Calculated properties

At the GGA-PBE level, diamond cubic Si (Fd-3m) shows a lattice constant a of 5.469 Å, a density of 2.281 g/cm³, a mean distance to the nearest neighbour of 2.368 Å and a mean distance from Si to its 4 nearest neighbours of 2.368 Å. In the lab, it shows a = 5.43 Å (298 K) and a density of 2329 kg/m³ (diamond cubic, 298 K).